Simulation summary

| crystal | symmetry | functional | result |
|---|---|---|---|
| RbZnP | P63/mmc, No. 194 | PET-OMat-S+D3(BJ) (machine-learned potential) | c44 14.65 GPa; ν (Hill average) 0.236; longitudinal acoustic velocity (polycrystalline average) 4.248 km/s; shear sound speed (polycrystalline) 2.497 km/s; θ_D from elastic constants 278.9 K |
| Al3SbAs2 | I-4m2, No. 119 | PET-OMat-S (machine-learned potential) | c44 43.85 GPa; ν (Hill average) 0.260; empirically estimated Vickers hardness 5.193 GPa; longitudinal acoustic velocity (polycrystalline average) 5.280 km/s; shear sound speed (polycrystalline) 3.007 km/s; θ_D from elastic constants 337.4 K |